Relaxed structures from a DFT study of Sb on Al's site at the Al core of the 90° Shockley partial in AlSb (F-43m)

They can include metastable forms and reference structures, such as a clean host or a free molecule. Learned potentials proposed many of the starting structures, and made any amorphous part.

The defect in the dipole's cell (Al287Sb289, charge +2), relaxed in r2SCAN:
576
Lattice="21.3824 -21.4636 0.0156 23.9224 21.4636 -0.0279 0 0 17.4789" pbc="T T T"
Sb 22.242 -18.339 0.018
Al 24.732 -17.422 0.022
Sb 17.072 -14.761 0.019
Sb 24.626 -14.748 0.014
Al 19.598 -13.861 0.019
Al 27.104 -13.793 0.007
Sb 11.962 -11.19 0.031
Sb 19.566 -11.18 0.017
Sb 27.085 -11.134 0.002
Al 14.51 -10.308 0.008
Al 22.09 -10.285 0.01
Sb 22.134 -7.605 0.009
Al 9.405 -6.677 0.029
Al 17.112 -6.738 0.007
Al 24.655 -6.697 0.002
Al 32.136 -6.747 0.018
Sb 17.266 -4.055 0.006
Sb 32.199 -4.072 0.018
Sb 24.793 -4.018 -0.002
Al 4.175 -3.112 0.017
Al 19.825 -3.148 -0.003
Sb 11.894 -2.986 0.018
Al 1.235 0.455 0.029
Al 15.716 0.689 0.014
Sb 38.585 3.08 0.016
Al 25.566 4.045 -0.008
Al 41.11 4.026 -0.004
Sb 33.325 6.646 0.038
Sb 18.182 6.726 -0.006
Sb 25.688 6.718 -0.003
Al 20.697 7.606 -0.008
Al 28.227 7.605 0.006
Al 35.871 7.563 0.008
Sb 20.723 10.273 0.001
Sb 28.271 10.287 0.003
Al 15.721 11.124 0.023
Al 23.23 11.182 -0.006
Al 30.806 11.178 0.022
Sb 23.193 13.858 -0.007
Sb 30.793 13.872 0.006
Al 18.189 14.669 -0.011
Al 25.705 14.759 -0.007
Sb 25.587 17.436 -0.017
Al 20.55 18.309 -0.017
Sb 3.797 -0.444 0.099
Al 8.655 0.568 0.079
Al 33.302 3.943 0.09
Sb 15.696 13.78 0.072
Al 34.72 -3.279 0.213
Sb 35.252 -0.671 0.736
Al 11.962 0.75 1.843
Sb 37.896 -0.671 1.934
Sb 31.346 -0.5 2.124
Al 26.477 0.471 2.1
Sb 11.839 3.345 2.118
Al 9.452 7.671 2.125
Sb 18.485 -18.332 2.199
Al 20.995 -17.424 2.204
Sb 20.87 -14.753 2.2
Sb 28.346 -14.681 2.182
Al 15.758 -13.914 2.206
Al 23.378 -13.852 2.198
Sb 15.757 -11.215 2.207
Sb 23.343 -11.179 2.192
Sb 30.822 -11.149 2.167
Al 10.695 -10.26 2.222
Al 18.294 -10.304 2.206
Al 25.846 -10.265 2.192
Al 33.346 -10.349 2.179
Sb 33.34 -7.705 2.183
Sb 18.346 -7.612 2.212
Sb 25.883 -7.595 2.186
Sb 10.722 -7.544 2.219
Al 13.323 -6.789 2.217
Al 20.887 -6.716 2.196
Al 28.395 -6.711 2.179
Sb 5.488 -3.989 2.216
Sb 21.033 -4.033 2.201
Sb 28.499 -4.036 2.175
Al 38.264 -3.312 2.189
Al 16.045 -3.195 2.214
Al 31.01 -3.174 2.197
Al 23.573 -3.114 2.179
Sb 16.416 -0.506 2.236
Sb 23.916 -0.447 2.159
Al 18.983 0.445 2.176
Al 42.796 0.468 2.155
Sb 4.591 3.129 2.192
Sb 19.266 3.112 2.171
Sb 26.833 3.133 2.164
Al 37.182 3.885 2.198
Al 21.796 4.027 2.171
Al 29.415 4 2.177
Al 7.027 4.134 2.171
Al 14.368 4.127 2.196
Sb 37.133 6.602 2.186
Sb 21.918 6.699 2.179
Sb 29.502 6.688 2.183
Sb 14.432 6.771 2.17
Al 16.952 7.599 2.186
Al 24.437 7.615 2.181
Al 32.06 7.554 2.233
Sb 16.968 10.253 2.203
Sb 24.483 10.292 2.182
Sb 32.09 10.261 2.206
Al 19.469 11.152 2.186
Al 27.007 11.194 2.185
Sb 19.432 13.819 2.187
Sb 26.988 13.877 2.18
Al 21.924 14.734 2.178
Al 29.514 14.787 2.191
Sb 21.803 17.407 2.168
Al 24.29 18.325 2.166
Sb 23.936 20.996 2.172
Al 35.835 -6.858 2.298
Sb 13.539 -4.158 2.299
Al 8.001 -3.016 2.267
Al 5.105 0.479 2.26
Sb 34.534 3.034 2.325
Sb 35.799 -4.209 2.426
Sb 7.731 -0.333 2.413
Al 33.793 0.455 2.657
Sb 12.724 -0.489 4.07
Al 38.907 0.449 4.236
Al 12.165 -3.133 4.321
Sb 41.493 -0.469 4.277
Sb 27.593 -0.449 4.322
Al 30.099 0.464 4.252
Sb 15.548 3.128 4.339
Al 25.574 4.037 4.348
Al 41.105 4.015 4.349
Sb 10.695 6.852 4.316
Al 20.55 18.328 4.345
Sb 22.247 -18.338 4.387
Al 24.739 -17.425 4.395
Sb 17.068 -14.774 4.386
Sb 24.621 -14.756 4.383
Al 19.595 -13.872 4.384
Al 27.109 -13.838 4.385
Sb 11.962 -11.208 4.401
Sb 19.57 -11.193 4.383
Sb 27.07 -11.178 4.375
Al 14.511 -10.321 4.417
Al 22.092 -10.292 4.377
Al 29.572 -10.307 4.359
Sb 29.575 -7.658 4.363
Sb 14.554 -7.634 4.429
Sb 22.138 -7.614 4.374
Al 32.097 -6.888 4.369
Al 17.091 -6.697 4.401
Al 24.654 -6.699 4.368
Al 9.449 -6.576 4.401
Sb 32.095 -4.255 4.358
Sb 39.488 -4.109 4.402
Sb 17.248 -3.999 4.447
Sb 24.789 -4.025 4.361
Sb 9.474 -3.839 4.393
Al 4.139 -3.13 4.39
Al 19.815 -3.126 4.399
Al 27.307 -3.119 4.355
Sb 3.783 -0.458 4.377
Sb 20.109 -0.452 4.412
Al 1.252 0.461 4.357
Al 15.214 0.475 4.409
Al 22.686 0.462 4.358
Sb 23.028 3.125 4.353
Sb 30.662 3.094 4.388
Sb 38.56 3.106 4.364
Sb 8.204 3.284 4.379
Al 18.063 4.019 4.362
Al 10.662 4.221 4.372
Sb 33.319 6.631 4.446
Sb 18.163 6.686 4.369
Sb 25.697 6.716 4.358
Al 35.87 7.545 4.38
Al 20.675 7.585 4.363
Al 28.237 7.612 4.363
Al 13.21 7.652 4.362
Sb 13.21 10.296 4.365
Sb 20.712 10.254 4.365
Sb 28.289 10.302 4.365
Al 15.73 11.111 4.397
Al 23.217 11.17 4.367
Al 30.827 11.211 4.38
Sb 15.716 13.756 4.441
Sb 23.182 13.844 4.363
Sb 30.836 13.918 4.37
Al 18.19 14.688 4.382
Al 25.691 14.745 4.362
Sb 25.561 17.419 4.354
Al 33.288 3.927 4.511
Al 34.516 -3.305 4.602
Al 8.795 0.701 4.728
Sb 34.014 -0.684 5.14
Al 11.129 0.668 5.869
Sb 31.357 -0.668 6.304
Sb 30.821 -11.147 6.549
Al 28.375 -6.744 6.549
Sb 28.451 -4.083 6.548
Al 30.965 -3.297 6.531
Sb 37.905 -0.517 6.473
Sb 23.919 -0.448 6.534
Al 26.449 0.488 6.522
Al 42.777 0.451 6.467
Sb 19.267 3.105 6.545
Sb 26.812 3.147 6.543
Sb 11.899 3.181 6.454
Al 21.794 4.018 6.538
Al 29.378 4.033 6.546
Al 14.385 4.066 6.532
Sb 14.431 6.723 6.529
Sb 21.917 6.693 6.545
Al 24.437 7.601 6.544
Al 9.454 7.668 6.521
Sb 24.479 10.278 6.548
Sb 26.969 13.853 6.545
Al 21.926 14.743 6.546
Al 29.491 14.752 6.549
Sb 21.805 17.42 6.534
Al 24.294 18.334 6.538
Sb 23.957 21.009 6.511
Sb 18.459 -18.347 6.564
Al 20.975 -17.441 6.57
Sb 20.858 -14.767 6.571
Sb 28.347 -14.698 6.58
Al 15.806 -13.885 6.584
Al 23.368 -13.866 6.569
Sb 15.792 -11.207 6.59
Sb 23.332 -11.191 6.564
Al 10.697 -10.255 6.582
Al 18.318 -10.293 6.57
Al 25.834 -10.278 6.556
Al 33.339 -10.323 6.568
Sb 33.336 -7.675 6.578
Sb 18.368 -7.61 6.567
Sb 25.865 -7.612 6.554
Sb 10.71 -7.54 6.583
Al 35.843 -6.85 6.636
Al 20.904 -6.714 6.56
Al 13.264 -6.636 6.577
Sb 5.468 -4.034 6.559
Sb 21.063 -4.038 6.565
Sb 13.322 -3.917 6.602
Al 38.225 -3.197 6.564
Al 7.979 -3.072 6.566
Al 15.933 -3.059 6.608
Al 23.593 -3.115 6.553
Al 4.876 0.455 6.612
Al 18.817 0.452 6.596
Sb 4.58 3.13 6.569
Al 37.276 4.005 6.585
Al 7.035 4.108 6.594
Sb 29.489 6.713 6.557
Sb 37.191 6.688 6.564
Al 16.941 7.586 6.558
Al 32.042 7.589 6.6
Sb 16.967 10.244 6.579
Sb 32.084 10.287 6.573
Al 19.471 11.135 6.552
Al 27.002 11.173 6.55
Sb 19.444 13.798 6.552
Sb 35.811 -4.199 6.715
Sb 7.364 -0.45 6.664
Sb 16.197 -0.378 6.732
Sb 34.737 3.08 6.701
Al 35.476 0.497 7.024
Sb 11.121 -0.442 8.348
Sb 27.767 -0.444 8.642
Al 39.156 0.438 8.606
Al 30.361 0.462 8.603
Al 10.727 4.122 8.648
Al 27.101 -13.797 8.745
Sb 27.083 -11.136 8.741
Al 29.589 -10.249 8.726
Sb 14.547 -7.587 8.738
Sb 22.141 -7.608 8.747
Sb 29.62 -7.589 8.737
Al 17.101 -6.709 8.743
Al 24.659 -6.694 8.741
Sb 39.478 -4.135 8.722
Sb 17.239 -4.028 8.736
Sb 24.805 -4.016 8.738
Al 19.805 -3.133 8.735
Al 27.326 -3.104 8.73
Al 11.791 -3.043 8.662
Sb 20.167 -0.47 8.7
Sb 41.662 -0.476 8.69
Al 22.695 0.465 8.701
Sb 8.29 3.132 8.73
Sb 23.028 3.127 8.724
Sb 30.695 3.118 8.705
Sb 15.635 3.263 8.725
Al 25.567 4.044 8.728
Al 41.111 4.014 8.74
Al 18.127 4.09 8.73
Sb 18.203 6.74 8.739
Sb 25.687 6.716 8.735
Sb 10.703 6.773 8.68
Al 13.209 7.618 8.713
Al 20.706 7.62 8.733
Al 28.225 7.601 8.744
Al 35.872 7.567 8.748
Sb 13.212 10.264 8.721
Sb 20.729 10.283 8.741
Sb 28.266 10.281 8.742
Al 23.233 11.187 8.734
Sb 23.192 13.861 8.732
Sb 30.772 13.857 8.743
Al 18.189 14.669 8.728
Al 25.702 14.757 8.732
Sb 25.583 17.432 8.721
Al 20.547 18.308 8.721
Sb 22.234 -18.344 8.757
Al 24.723 -17.428 8.76
Sb 17.078 -14.777 8.769
Sb 24.623 -14.752 8.753
Al 19.6 -13.867 8.759
Sb 11.96 -11.185 8.772
Sb 19.573 -11.188 8.756
Al 14.502 -10.285 8.755
Al 22.095 -10.287 8.75
Al 9.371 -6.68 8.766
Al 32.137 -6.746 8.756
Sb 32.2 -4.071 8.757
Sb 9.275 -3.997 8.766
Al 4.172 -3.123 8.756
Sb 3.772 -0.457 8.839
Al 8.631 0.443 8.814
Al 1.221 0.45 8.768
Sb 38.583 3.077 8.757
Al 33.302 3.945 8.829
Sb 33.326 6.648 8.778
Al 15.719 11.123 8.763
Al 30.8 11.171 8.759
Sb 15.696 13.78 8.81
Al 34.722 -3.279 8.952
Al 15.079 0.678 9.024
Sb 35.253 -0.67 9.477
Al 12.727 0.678 10.147
Sb 37.897 -0.671 10.674
Sb 13.329 -3.896 10.784
Al 26.489 0.474 10.83
Sb 11.928 3.186 10.805
Al 9.45 7.675 10.842
Sb 18.485 -18.338 10.943
Al 20.992 -17.427 10.944
Sb 20.871 -14.756 10.941
Sb 28.35 -14.701 10.906
Al 15.756 -13.913 10.944
Al 23.378 -13.853 10.936
Sb 15.759 -11.212 10.938
Sb 23.345 -11.18 10.932
Sb 30.819 -11.145 10.898
Al 18.297 -10.304 10.938
Al 25.847 -10.262 10.928
Al 33.343 -10.346 10.915
Sb 33.339 -7.702 10.923
Sb 18.349 -7.614 10.933
Sb 25.885 -7.592 10.925
Sb 10.713 -7.526 10.947
Al 20.889 -6.716 10.928
Al 28.395 -6.705 10.92
Al 13.266 -6.611 10.882
Sb 5.489 -3.997 10.95
Sb 21.038 -4.035 10.92
Sb 28.502 -4.031 10.918
Al 38.264 -3.312 10.93
Al 31.013 -3.172 10.938
Al 15.976 -3.082 10.894
Al 23.576 -3.111 10.913
Sb 16.566 -0.461 10.923
Sb 31.343 -0.497 10.862
Sb 23.934 -0.445 10.873
Al 19.058 0.449 10.918
Al 42.799 0.464 10.901
Sb 4.589 3.122 10.923
Sb 19.304 3.119 10.908
Sb 26.837 3.137 10.903
Al 37.181 3.885 10.938
Al 21.814 4.034 10.914
Al 29.417 4.004 10.916
Al 7.035 4.105 10.87
Al 14.371 4.169 10.867
Sb 37.132 6.604 10.925
Sb 21.93 6.705 10.917
Sb 29.505 6.692 10.923
Sb 14.45 6.804 10.915
Al 16.965 7.616 10.921
Al 24.444 7.618 10.92
Sb 16.977 10.268 10.942
Sb 24.486 10.295 10.922
Sb 32.093 10.27 10.944
Al 19.475 11.162 10.925
Al 27.008 11.193 10.925
Sb 19.435 13.827 10.927
Sb 26.982 13.874 10.921
Al 21.927 14.739 10.919
Al 29.505 14.783 10.928
Sb 21.801 17.41 10.906
Al 24.287 18.325 10.902
Sb 23.939 20.996 10.922
Al 10.697 -10.243 10.959
Al 35.835 -6.858 11.037
Al 8.01 -3.043 10.981
Al 5.08 0.468 10.996
Al 32.062 7.561 10.972
Sb 34.532 3.035 11.064
Sb 35.799 -4.209 11.166
Sb 7.677 -0.369 11.152
Al 33.791 0.456 11.396
Sb 12.777 -0.39 12.688
Al 12.145 -2.994 13.003
Sb 41.493 -0.469 13.021
Al 38.907 0.449 12.977
Al 15.283 0.458 13.037
Al 30.098 0.466 12.993
Sb 15.565 3.129 13.02
Al 10.69 4.204 12.964
Sb 10.7 6.842 13.014
Sb 22.247 -18.337 13.126
Al 24.738 -17.423 13.122
Sb 17.069 -14.772 13.123
Sb 24.622 -14.755 13.12
Al 19.596 -13.871 13.122
Al 27.111 -13.839 13.103
Sb 11.962 -11.197 13.135
Sb 19.571 -11.192 13.118
Sb 27.071 -11.178 13.107
Al 14.497 -10.269 13.11
Al 22.093 -10.291 13.115
Al 29.573 -10.306 13.092
Sb 29.575 -7.656 13.103
Sb 14.526 -7.559 13.083
Sb 22.138 -7.613 13.11
Al 32.097 -6.888 13.109
Al 17.091 -6.703 13.114
Al 24.654 -6.697 13.107
Al 9.453 -6.553 13.131
Sb 32.096 -4.254 13.1
Sb 39.488 -4.107 13.143
Sb 17.218 -4.014 13.093
Sb 24.787 -4.022 13.098
Sb 9.479 -3.814 13.13
Al 4.131 -3.128 13.113
Al 19.803 -3.131 13.102
Al 27.307 -3.116 13.096
Sb 3.791 -0.454 13.136
Sb 20.223 -0.471 13.114
Sb 27.59 -0.445 13.063
Al 1.258 0.463 13.108
Al 22.763 0.463 13.096
Sb 23.046 3.131 13.096
Sb 30.663 3.097 13.129
Sb 38.56 3.106 13.104
Sb 8.212 3.305 13.091
Al 18.07 4.023 13.077
Al 25.586 4.043 13.092
Al 41.105 4.015 13.089
Sb 18.174 6.691 13.102
Sb 25.705 6.722 13.1
Al 20.683 7.591 13.098
Al 28.243 7.618 13.104
Al 35.872 7.553 13.118
Al 13.206 7.667 13.086
Sb 13.209 10.308 13.106
Sb 20.717 10.259 13.104
Sb 28.294 10.308 13.106
Al 15.731 11.116 13.134
Al 23.221 11.173 13.106
Al 30.832 11.22 13.119
Sb 23.185 13.847 13.104
Sb 30.842 13.929 13.107
Al 18.191 14.69 13.122
Al 25.693 14.747 13.103
Sb 25.555 17.42 13.089
Al 20.551 18.329 13.086
Sb 33.32 6.637 13.185
Sb 15.717 13.761 13.182
Al 34.516 -3.305 13.343
Al 33.289 3.931 13.251
Al 8.777 0.717 13.4
Sb 34.01 -0.684 13.88
Al 11.165 0.85 14.384
Sb 31.353 -0.668 15.045
Sb 11.882 3.306 15.137
Sb 13.408 -3.99 15.17
Sb 37.902 -0.516 15.212
Al 42.778 0.454 15.21
Al 14.382 4.095 15.166
Al 9.461 7.662 15.225
Sb 18.462 -18.343 15.304
Al 20.979 -17.437 15.31
Sb 20.859 -14.762 15.311
Sb 28.346 -14.673 15.307
Al 15.801 -13.865 15.307
Al 23.37 -13.864 15.306
Sb 15.779 -11.18 15.293
Sb 23.332 -11.189 15.304
Sb 30.825 -11.151 15.278
Al 10.699 -10.257 15.321
Al 18.315 -10.292 15.302
Al 25.836 -10.281 15.292
Al 33.34 -10.32 15.309
Sb 33.336 -7.673 15.32
Sb 18.362 -7.61 15.291
Sb 25.863 -7.613 15.294
Sb 10.712 -7.536 15.311
Al 13.277 -6.688 15.298
Al 20.9 -6.716 15.295
Al 28.375 -6.748 15.29
Sb 28.448 -4.085 15.289
Sb 5.451 -4.021 15.286
Sb 21.046 -4.038 15.284
Al 30.962 -3.298 15.272
Al 38.226 -3.196 15.305
Al 16.005 -3.148 15.316
Al 23.585 -3.116 15.287
Al 7.947 -3.037 15.253
Sb 16.4 -0.477 15.265
Sb 23.936 -0.451 15.295
Al 18.985 0.451 15.282
Al 26.461 0.489 15.275
Sb 4.582 3.141 15.3
Sb 19.271 3.116 15.273
Sb 26.817 3.149 15.288
Al 21.804 4.027 15.278
Al 29.381 4.035 15.289
Al 37.277 4.008 15.324
Al 7.025 4.142 15.291
Sb 14.44 6.745 15.257
Sb 21.922 6.7 15.284
Sb 29.492 6.715 15.298
Sb 37.192 6.691 15.301
Al 16.95 7.599 15.282
Al 24.443 7.607 15.284
Al 32.044 7.592 15.34
Sb 16.971 10.253 15.317
Sb 24.483 10.284 15.289
Sb 32.086 10.291 15.312
Al 19.475 11.139 15.29
Al 27.007 11.18 15.291
Sb 19.447 13.801 15.292
Sb 26.979 13.861 15.287
Al 21.929 14.745 15.286
Al 29.504 14.763 15.288
Sb 21.808 17.422 15.275
Al 24.297 18.337 15.277
Sb 23.959 21.012 15.257
Al 35.844 -6.849 15.376
Sb 7.427 -0.406 15.412
Al 4.913 0.473 15.357
Sb 34.738 3.082 15.44
Sb 35.811 -4.198 15.456
Al 35.474 0.498 15.762
Sb 11.205 -0.129 16.969
Al 39.154 0.441 17.344
Al 30.361 0.459 17.348
Al 10.683 4.172 17.344
Sb 41.658 -0.476 17.428
Sb 27.767 -0.448 17.394
Sb 30.695 3.115 17.447
Sb 15.545 3.288 17.437
Sb 10.695 6.811 17.415
Al 13.211 7.617 17.444
Al 29.595 -10.262 17.464
Sb 14.559 -7.619 17.471
Sb 29.622 -7.599 17.476
Sb 39.48 -4.135 17.462
Sb 9.143 -3.989 17.475
Al 27.318 -3.107 17.47
Sb 20.169 -0.479 17.469
Al 22.702 0.463 17.461
Sb 23.024 3.127 17.467
Sb 8.241 3.214 17.468
Al 18.111 4.072 17.461
Sb 13.216 10.262 17.462
